Computed values

bare Mo(110) slab, reaction MoCl5 → MoCl4* + Cl* at a full inhibitor layer of 1,2,4-triazole (bound by triazole → C2H3N3*; 2.6 per nm²), 1.54 nm² cell, gas at 10 Pa by transition-state theory on r²SCAN+rVV10 (remark: not checked against measurements; an upper limit; with estimated vibrations) → log10 of the net rate per site in s⁻¹, ignoring competing reactions (250 °C) 4.1, log10 of the net rate per site in s⁻¹, ignoring competing reactions (400 °C) 4.1, log10 of the net rate per site in s⁻¹, ignoring competing reactions (550 °C) 4.0